Within transition-state theory on ωB97M-V//r2SCAN+rVV10, the ligand transfer F* + Al(CH3)3 → CH3* + AlF(CH3)2, which hands CH3 to a top Zr atom (originally bonded to 6 F) on β-ZrF4(100) (1.54 nm² cell) (remark: r2SCAN+rVV10 missed its lab check on barriers; a higher saddle may lie on the way; a lower path may exist; the products lie above the transition state) is found to have a log10 of the rate constant of crossing the barrier in s⁻¹ (from the adsorbed state, 150 °C) of 11.9. Within rev-vdW-DF2, O2_ad → 2 O_ad on W(110) (remark: not checked against measurements) is found to have a reaction energy (each species adsorbed separately) of -6.97 eV. tetragonal Pt5HgP (platinum mercury phosphide) (P4/mmm) (r2SCAN structure) was studied in r2SCAN meta-GGA, where its product ρλ of resistivity and mean free path (constant mean free path, along a) equals 15.1 ×10⁻¹⁶ Ω m², its product ρλ of resistivity and mean free path (constant mean free path, along c) equals 16.5 ×10⁻¹⁶ Ω m² and its product ρλ of resistivity and mean free path (constant mean free path, from the conductivity's mean over directions) equals 15.5 ×10⁻¹⁶ Ω m². Within r2SCAN meta-GGA, an O atom (bonded to 4 Zn; to 1 In and 3 Zn without the defect; 2.19 Å from the defect) at interstitial H (charge -1; as a hydroxyl; nearest metals In at 2.6 Å, Zn at 2.6 Å, In at 2.6 Å, Zn at 2.7 Å and In at 2.9 Å) in non-crystalline In-Zn oxide of metal composition In:Zn = 1:1 (remark: such values missed their lab check; a learned potential made the glass; it may ionize in a larger cell; metals trap two of the electrons, and in HSE06 such forms are almost never as stable as charge +1) is found to have a quadrupole coupling C_Q of ¹⁷O of -1.08 MHz and a field-gradient asymmetry η of 0.87.